According to harmonic transition-state theory on optB88-vdW//rev-vdW-DF2, the elementary step HCOOH* → HCOO* + H* on Rh(111) precovered with 1.3 cyclopentadienyl groups per nm² (simulation cell of 1.57 nm² in the surface plane) (remark: the same calculation in rev-vdW-DF2 missed its lab check on clean surfaces' barriers; any barrier to entering the layer is left out) has a log10 of the unblocked reaction probability per gas-surface encounter at 300 °C (no blocking by the layer) of 0.0.
At the harmonic transition-state theory on RPBE//rev-vdW-DF2 level, adsorbed HCl splitting into Cl* and H* on the Al/Rh-terminated RhAl (110) facet precovered with 6.9 Cl per nm² (simulation cell of 1.01 nm² in the surface plane) (remark: any barrier to entering the layer is left out) shows a log10 of the unblocked reaction probability per gas-surface encounter at 300 °C (no blocking by the layer) of -7.0.
At the harmonic transition-state theory on rev-vdW-DF2 level, the reaction Si2H6* → 2 SiH3* on Ru/Si-terminated CsCl-type RuSi(110) precovered with 7.2 Cl per nm² (simulation cell of 0.97 nm² in the surface plane) (remark: this method missed its lab check on clean surfaces' barriers; the surface itself rearranges; the layer rearranges into a higher form than its reference, and a lower one may exist; any barrier to entering the layer is left out) shows a log10 of the unblocked reaction probability per gas-surface encounter at 300 °C (no blocking by the layer) of 0.0.
At the harmonic transition-state theory on optB88-vdW//rev-vdW-DF2 level, the step CH3CH(CH3)OH* → CH3CH(CH3)O* + H* on COD-precovered Ru(0001) (1.3 COD/nm²) (1.59 nm² cell, cod: 1,5-cyclooctadiene) (remark: the same calculation in rev-vdW-DF2 missed its lab check on clean surfaces' barriers; any barrier to entering the layer is left out; may be too fast, as any rise to the separated fragments isn't counted) shows a log10 of the unblocked reaction probability per gas-surface encounter at 300 °C (no blocking by the layer) of -0.5.